Computed values

Cl/Si(001)-(2×1), Cl-covered everywhere but the reaction site, reaction PH3(g) → PH2* + H* (dissociative adsorption) at the two atoms of one dimer (bare Si and bare Si), 2.36 nm² supercell by r2SCAN+rVV10 (remark: not checked against measurements) → ΔE_ads before reaction (negative if bound) -1.47 eV, E_rxn (product vs. separated reactants) -2.55 eV
Ge(100)-(2×1), with one OH and one H on each dimer, and every OH on the same side of the row, band of the symmetric C-H stretch of CH3 bonded to N (mixed with the C-H stretch of CH2 bonded to C and N; 3 modes per cell) at the reacting site after the step O-H* + Hf(NEtMe)4 → O-Hf(NEtMe)3* + HNEtMe, 1.3 nm² cell by GGA-PBEsol (remark: the product may have lower forms) → bond length averaged over the stretching bonds 1.112 angstrom
gas-phase reaction cyclo[CH(SiH3)CHCHCHCH] → CpH + SiH2 by transition-state theory on ωB97M-V//PBE0-D3(BJ) with Lindemann falloff (remark: this method missed its lab check on main-group rates) → log10(k_uni/s⁻¹) at 300 °C, 100 Pa N2 buffer gas -12.6
[Fe(C2H8NO)2(OH)2(H2O)2]³⁺ in aqueous solution, octahedral, sextet, ligand bound by 2 alcohol OH, protonated at amine N ×2 and coordinated alcohol O ×2; ligand, in any protonation state: ethanolamine by ωB97M-V/SMD//B3LYP-D4 with no outer waters → highest occupied MO energy -10.644 eV, LUMO eigenvalue (state may have diffuse character) -1.110 eV, ΔE_solv (continuum model) -1608.9 kJ/mol, dipole moment in the center-of-mass frame 5.50 D
pristine m-HfO2(-111), ordered monolayer of the thiol C11H24S (R-SH → RS* + H*, R = undecyl, H* on a surface anion) by rev-vdW-DF2 (remark: not checked against measurements; a small difference, which magnifies errors; at one density or more, protons moved, so the layer isn't quite the equation's product) → ΔE_rxn per additional molecule for a coverage change from 2.29 to 4.58 nm⁻² (exothermic if negative) -1.6 eV
amorphous Si3N4 with 4.3 NH2 and 4.3 NH per nm², reaction N-H* + Hf(NMe2)4 → N-Hf(NMe2)3* + HNMe2 (Hf(NMe2)4 = tetrakis(dimethylamido)hafnium) at a full inhibitor layer of butyltrihydroxysilane (bound by Si(nBu)(OH)3 + NH2* → SiC4H11O3* + NH3; 3.4 per nm²), less one molecule per cell,, 1.16 nm² cell, gas at 10 Pa by transition-state theory on rev-vdW-DF2//r2SCAN+rVV10 (remark: not checked against measurements; an unconfirmed saddle; its edge-sharing tetrahedra may be unusually reactive; one patch of a glass that a learned potential made; the reference layer relaxed to a lower form; the separated products may be too high; the slab has a lower form; with estimated vibrations) → log10 of the net turnover frequency in s⁻¹ at 150 °C, neglecting competing reactions -12.8, log10 of the net turnover frequency in s⁻¹ at 250 °C, neglecting competing reactions -11.6, log10 of the net turnover frequency in s⁻¹ at 350 °C, neglecting competing reactions -10.8
unimolecular decomposition of GeCl3(g) to GeCl2(g) and Cl(g) by PBE0-D3(BJ)//ωB97X-D3(BJ) (remark: not checked against measurements) → bond dissociation energy (BDE) at 0 K 2.03 eV
cubic cobalt disilicide (CoSi2) [Fm-3m], substitutional P on the Co site by GGA-PBEsol (remark: not checked against measurements) → relative formation energy of P (most stable site = 0) under extreme Co-rich conditions, at which a native defect forms at no energy cost 0.88 eV, relative formation energy of P (most stable site = 0) under extreme Si-rich conditions, at which a native defect forms at no energy cost 0.00 eV, ΔE_f relative to the most stable P site (midpoint chemical potentials) 0.24 eV
polar orthorhombic (Pca21) ZrO2 with Co on 6.25% of the cation sites and compensating vacancies on 3.12% of the O sites, stress-free, one quasi-random Zr30Co2O62 cell, uniform polarization reversal with oxygen crossing the cation planes, through Pbcm by HSE06 on r2SCAN+rVV10 geometries → calculated band-gap energy (at the transition state) 3.9 eV
amorphous oxide with a metal composition of In:Ga:Zn = 1:4:1, Ga atom (neighbours O at 1.81, 1.83, 1.83 and 1.87 Å; nearest metal Ga at 2.89 Å), no defects, quench #1 by r²SCAN (remark: not checked against measurements; a learned potential made the glass) → initial-state chemical shift of the Ga 1s binding energy from its mean in the defect-free film -0.06 eV
interstitial O at the coincidence interface of NiAl(110) with Ru(0001), one solute atom per 0.93 nm², matched at 8:15 surface cells, rotated by 30°, Ru strained by -0.2% and -2.2% by r²SCAN (remark: this method missed its lab check; an idealized interface, with no sites tried inside the Ru; the conductor would break within itself first) → ΔW_sep per solute atom (Rice-Wang), solute on the NiAl fracture surface, negative for embrittlement -1.93 eV, segregation-induced change in W_sep per unit area (solute staying on the NiAl fracture surface) -0.33 J m-2
a free-standing (0001) film of 5 cation layers cut from α (corundum, R-3c) Al2O3, indexed on a 4.8 × 4.8 × 13.0 Å cell, bare by r2SCAN+rVV10 (remark: not checked against measurements) → surface stress f along the 4.75 Å cell axis (f > 0 for tension) -4.42 N/m, transverse surface stress (90° to the 4.75 Å cell axis, tensile > 0) -4.42 N/m, abs. shear surface stress (along the 4.75 Å cell axis) 0.00 N/m
H-covered Si(001)-2×1, reaction SiH2(g) + H* → SiH3* (insertion in a surface bond) at a surface Ge atom next to Ge, 2.36 nm² cell by r2SCAN+rVV10 (remark: not checked against measurements; a structure isn't fully relaxed) → E_rxn (product vs. separated reactants) -3.10 eV
wz-AlN with Si and compensating vacancies on 6.25% and 2.08% of the cation lattice sites, respectively, fully relaxed, single Al44Si3N48 SQS by HSE → longitudinal wave velocity along the c axis at constant electric displacement 11.05 km/s
hydrogenated amorphous silicon carbonitride (SiCN:H) with 39% H (modelled as Si36N22C28H54), reaction Si-C + H2O → Si-OH + H-C of one molecule with one Si-C bond, at one 1.91 Å bond picked for a low transition state, with the attacked Si bonded to 1 N and 3 C, and the leaving C to 4 Si at angles of 99°, 102° and 108° to the bond by PBE0-D3(BJ) on r2SCAN+rVV10 geometries (remark: not checked against measurements; the glass is a bond-switching model) → pre-reaction complex (PRC) formation energy from the free gas molecule and the empty glass host -0.19 eV
a-SiO2 slab with 4.1 surface OH per nm², WF6 adsorbed on a full inhibitor layer of acetic acid (bound by AcOH + OH* → C2H3O2* + H2O; 3.4 per nm²), surface cell area 1.45 nm² by r2SCAN+rVV10 (remark: one patch of a glass that a learned potential made; the slab has a lower form) → nearest-neighbour distance from the molecule's F to surface Si 3.24 angstrom, vertical distance of the precursor's W above the undisturbed layer's highest heavy atom -0.2 angstrom, Q_Bader(adsorbate) -0.02 e
InGaZnO4 in the amorphous phase, O atom (of a hydroxyl; neighbours Ga at 1.84 Å (which has 5 O), Zn at 2.00 Å (5 O); H at 0.995 Å; 1.0 Å from the defect) at interstitial H (charge -1; as a hydroxyl; nearest metals Zn at 2.3 Å, Ga at 2.5 Å, Zn at 2.8 Å, Ga at 2.9 Å and Ga at 3.2 Å) by LAK ΔSCF on r2SCAN geometries (remark: a learned potential made the glass; it may ionize in a larger cell; metals trap two of the electrons, and in HSE06 such forms are almost never as stable as charge +1; includes a lasting rearrangement of the glass; without the cell's charged background, about 0.2 eV higher per unit of positive charge) → ΔBE(O 1s) relative to the O mean in the defect-free film 1.33 eV
TiN [Fm-3m], dissolved Ru, rich limits set by the pure elements or spontaneous vacancies, ignoring other compounds by optB86b-vdW on r2SCAN geometries (remark: not checked against measurements) → equilibrium E_a for interstitial diffusion from the ground-state site, Ti-rich 6.10 eV, equilibrium E_a for interstitial diffusion from the ground-state site, N-rich 8.61 eV
interstitial C at the RuAl(110)/N-terminated TiN(111) interface, 1.64 nm² of interface per solute atom, surface cell ratio 13:21, relative rotation 11.3°, residual TiN strain 1.7% / -1.2% by RPBE (remark: the same calculation in r2SCAN missed its lab check; an idealized interface, with no sites tried inside the TiN) → ΔW_sep per solute atom (Rice-Wang), solute on the TiN fracture surface, negative for embrittlement -0.38 eV
2H-tungsten(IV) selenide [P63/mmc], H at an interstitial site paired with substitutional P on the Se site, 2H polytype, at the measured lattice, charge 0, C3v symmetry, atom: the defect's H, with 1 P as neighbours by r²SCAN → largest eigenvalue of the on-site force-constant matrix (all other atoms held fixed) 21.5 eV/Å², middle eigenvalue of the on-site force-constant matrix with all other atoms held fixed 1.46 eV/Å², lowest eigenvalue of the single-atom Hessian (all other atoms frozen) 1.44 eV/Å², ΔZPE (H − D, harmonic approximation) 66 meV
Cu in place of one Si atom 3.1 Å below the Ni-terminated δ-Ni2Si(100) surface, axes b < a < c by RPBE on rescaled rev-vdW-DF2 geometries (remark: the same calculation in rev-vdW-DF2 missed its lab check on pure metals) → segregation energy relative to the equivalent site 3.5 Å below the surface (negative if this site is favored) 0.16 eV
a 4-atom W cluster on Ag(111), lowest heaped or upright form by r2SCAN+rVV10 → minimum W-W interatomic distance in the cluster 2.40 angstrom, shortest adsorbate–Ag(surface) distance 2.76 angstrom, cluster net charge from Bader analysis 0.95 e, μ_spin(cluster), Hirshfeld 0.0 μB, adhesion energy of the cluster to the support, without cluster relaxation energy (positive = attractive) 6.53 eV
gaseous TaF5(NH3), name: amminepentafluorotantalum by ωB97X-D3(BJ) → largest angle subtended at Ta by F and N 180 °
formation of cyclo[CH2CHCHCHCHCH]* and H* from 1,3-cyclohexadiene adsorbed on Ru(10-15), chd: 1,3-cyclohexadiene by optB88-vdW//rev-vdW-DF2 (remark: not checked against measurements) → energy of reaction with all species adsorbed separately -0.36 eV